Calculated properties

diffusion of the Al self-interstitial along the Σ5 (310)[001] symmetric tilt grain boundary in L12 Al3Sc
functional: PBEsol
remark: not checked against measurements; may depend on the cell's width
migration barrier (along [1-30]): 1.76 eV
migration barrier in the easiest direction minus the bulk's: -0.02 eV
migration barrier in the easiest direction minus the bulk's, plus the segregation energy: -2.42 eV

single interstitial Cu atom in a-Ni$_{50}$Zr$_{50}$, relaxed from the largest voids, mean over sites
functional: r2SCAN
remark: this method missed its lab check; a learned potential made the glass; single hops understate the barrier to diffusion
barrier of the easiest single hop: 0.72 eV

SiO adsorbed on Al-terminated theta-CuAl$_{2}$(001)
functional: rev-vdW-DF2
shortest bond from adsorbate O to surface Al: 1.93 Å
shortest bond from adsorbate Si to surface Al: 2.45 Å
shortest bond from adsorbate Si to surface Cu: 2.53 Å
O-Si bond length within the adsorbate: 1.79 Å

O-covered Ir(111) (0.25 ML, fcc sites, 2×2), Mo atom (bonded to 2 O and 2 Cl, and to O of the surface) of intact adsorbed MoO2Cl2, coverage 0.98 per nm²
functional: r²SCAN ΔSCF on r²SCAN+rVV10 geometries
remark: not checked against measurements; a bond of the surface opens; less sure for a transition metal in a compound
core-level Mo 3d5/2 binding-energy shift (relative to Mo bonded to 2 O and 2 Cl in gaseous MoO2Cl2, after adding the adsorbate-free surface's work function): -3.68 eV
initial-state part of the Mo 3d5/2 shift (relative to Mo bonded to 2 O and 2 Cl in gaseous MoO2Cl2, after adding the adsorbate-free surface's work function): -0.17 eV
final-state (screening) part of the Mo 3d5/2 shift (relative to Mo bonded to 2 O and 2 Cl in gaseous MoO2Cl2, after adding the adsorbate-free surface's work function): -3.51 eV

Pb2ZrTiO6 in R3m, interstitial Si
functional: r²SCAN with HSE06 band edges
remark: a lower state may be missing; such peaks were too low in GaN
emission peak if radiative (hole capture at charge +2): 1.01 eV

Int2 (Si(GeH$_{3}$)$_{3}$-GeH$_{3}$ + HF, Si–Ge cleavage, SiGe cluster model, aq.), 3 further explicit waters, etchant at 1 mol/L, associative path; at this point: with the bond broken and a new group on the center
functional: ωB97M-V/SMD//B3LYP-D4
Si-Ge Wiberg bond order (bond to the leaving group): 0.05
intrinsic atomic orbital charge on the central Si: 0.62 e
intrinsic atomic orbital charge on the leaving Ge: -0.25 e
Si-F Wiberg bond order (new bond): 0.54

amorphous InGaZnO$_{4}$ with a low mass density of 5.53 g cm⁻³, O atom (bonded to 2 In and 1 Ga; 3.90 Å from the defect) at interstitial H (charge -1; as H on metal; nearest metals Zn at 1.7 Å, In at 1.9 Å, Zn at 3.0 Å, Ga at 3.3 Å and Ga at 3.5 Å)
functional: r2SCAN
remark: not checked against measurements; a learned potential made the glass; usually not the lowest form at this charge; without the cell's charged background, about 0.2 eV higher per unit of positive charge; with the core hole its sign may differ
initial-state O 1s binding-energy shift (relative to its element's mean in the defect-free film): -0.10 eV
initial-state O 1s binding-energy shift (relative to the same atom without the defect): -0.07 eV

pair of neutral Rb and Xe atoms in vacuum, lowest electronic state found, relative to the separate atoms
functional: scalar-relativistic MP2
remark: not checked against measurements
interaction energy (2.6 Å apart): 1.987 eV
interaction energy (2.8 Å apart): 1.058 eV
interaction energy (3 Å apart): 0.563 eV
interaction energy (3.25 Å apart): 0.260 eV
interaction energy (3.5 Å apart): 0.126 eV
interaction energy (3.75 Å apart): 0.065 eV